DFT results

With r²SCAN+rVV10, we obtain for Y3CuAs2O2 in P63mc a ρ of 5.91 g/cm3, a decomposition energy ΔEd (compound minus competing phases) of 63 meV atom⁻¹ and an energy of cohesion of 5.96 eV/atom.
Calculations on monoclinic AsBrNiZn in Pm, #6 with r²SCAN+rVV10 yield a V/N of 19.7 Å³/atom.
Calculations on orthorhombic IrRuSe6Ta in Pmn21, #31 with r²SCAN+rVV10 (remark: the magnetic order is undecided) yield a highest magnetic moment on any atom of 0.21 Bohr magnetons, a magnetization of 0.02 T, an abs((N_↑ − N_↓)/(N_↑ + N_↓)) at EF of 11 % and a ferromagnetic stabilization energy relative to the lowest competing magnetic order of 0.0 meV per magnetic atom.
With r²SCAN+rVV10, we obtain for tetragonal Hg2S4Sn(110) in P-42m, #111 an E_surf of 0.41 J/m2.